DFT results

α-CaAlF5 (C2/c), +1.5% shear strain between [001] and [010] by PBE => CBM effective mass 0.57 mₑ
rhombohedral KNbO3 (R3m, No. 160), -0.5% [11-20] uniaxial strain by r2SCAN => CBM effective mass 0.75 mₑ